DFT results

* OH-covered a-SiO2 with 4.1 OH sites per nm², reaction O-H* + Si2Cl6 → O-SiCl3* + SiHCl3 (first ligand exchange; SiCl3 = trichlorosilyl), in-plane supercell area of 1.45 nm²: r2SCAN+rVV10 (remark: this method missed its lab check on barriers; a lower path may exist; one patch of a glass that a learned potential made) activation energy from the adsorbed state 1.64 eV, transition-state energy relative to the separated reactants 0.92 eV, reverse activation energy relative to the adsorbed products 2.97 eV, effective activation barrier E_eff (maximum height of any state above any preceding state, desorption included) 1.64 eV